Simulation summary

crystal & case & theory & ¹⁴N quadrupole coupling constant e²qQ/h [MHz] & ∫(ρ↑ − ρ↓) dV over the atom's Voronoi cell [electrons] \\
\hline
2H-AlN & complex formed by Y on the Al site and Hf on the Al site (Y(Al)–Hf(Al)), charge 0, spin 1/2, about C1 symmetry, nucleus: N with 3 Al at 1.87 to 1.89 Å and 1 Hf at 2.10 Å, 2.1 Å from the atom with the most spin & r2SCAN on HSE06 geometries & -0.91 & 0.037 \\